Simulation summary

With DFT (PBEsol), we obtain for Ca2O6TaTi (space group R3, #146) an E_f of -3.1 eV atom⁻¹. With LAK, we obtain for Pt2TaTi (space group P4/mmm, #123) (remark: doubtful: it includes the strain energy of another functional's geometry) an E_f of -0.7 eV atom⁻¹. With r²SCAN+rVV10, we obtain for TaSnS3Se (space group Pm) an E_f of -0.8 eV atom⁻¹. Calculations on Ru2As3Bi (space group Pm) with HSE06 hybrid DFT (remark: doubtful: it includes the strain energy of another functional's geometry) yield an E_f of -0.4 eV atom⁻¹. Calculations on MgPb3Se5Sn (space group R3m, #160) with MACE-MPA-0 (machine-learned potential) yield an E_f of -0.7 eV atom⁻¹. Calculations on AuCu2FrS2 (space group C2/m, #12) with HSE06 hybrid DFT (remark: doubtful: it includes the strain energy of another functional's geometry) yield an E_f of -0.6 eV atom⁻¹. With MACE-MPA-0 (machine-learned potential), we obtain for Nb2Ti3V2 (space group C2/m, #12) an E_f of 0.0 eV atom⁻¹. With DFT (PBEsol), we obtain for Au3Pd4Ta2 (space group C2/m, #12) an E_f of -0.4 eV atom⁻¹.